DFT results

[LDA] CaCr2As2 in P-3m1 (remark: not the ground state; doubtful: it relaxed to a cell whose proportions differ from the given one's by over 8%): net magnetic moment μ = 0.2 μB per atom
[TASK] VFeCoAl in F-43m (remark: doubtful): net magnetic moment μ = 0.3 μB per atom
[LDA] LaCoNiP2 in I-4m2, +2% biaxial strain in the (001) plane: net magnetic moment μ = 0.1 μB per atom
[rev-vdW-DF2] Fe2Pt3Ni in C2/m: net magnetic moment μ = 1.3 μB per atom
[r2SCAN] L12 Fe3Ga, biaxially strained by +2% in the (001) plane: net magnetic moment μ = 1.8 μB per atom
[r2SCAN] Sr2Fe2OSe2F2 in I4/mmm, at 8 GPa (remark: doubtful: two programs disagree under PBEsol): net magnetic moment μ = 0.9 μB per atom
[SOGGA] NiSn in P63/mmc, lattice fixed to that of PtSn: net magnetic moment μ = 0.0 μB per atom
[HLE17] FePt2 in Immm: net magnetic moment μ = 1.3 μB per atom
[HSE06] Co3CuAl2 in P4mm, biaxially strained by +1.5% in the (001) plane: net magnetic moment μ = 0.9 μB per atom
[r2SCAN] BaCrNiAs2 in I-4m2, +2.4% biaxial strain in the (100) plane (remark: doubtful): net magnetic moment μ = 0.4 μB per atom
[r²SCAN-L] CrRh3 in Pm-3m: net magnetic moment μ = 0.4 μB per atom
[SCAN+rVV10] Ca2CoPt3 in R-3m (remark: not the ground state): net magnetic moment μ = 0.3 μB per atom
[HSEsol] ReAg8 in I4/mmm, lattice fixed to that of RePt8: net magnetic moment μ = 0.3 μB per atom
[PBEsol] Mg2Sc2MoWO8 in C2/m, +0.75% uniaxial strain parallel to [010] (remark: not the ground state): net magnetic moment μ = 0.0 μB per atom
[MGGAC] Ti2CoIr2CuGa2 in P-4m2: net magnetic moment μ = 0.2 μB per atom
[TASK] MgMnPt2 in Pmmm: net magnetic moment μ = 0.0 μB per atom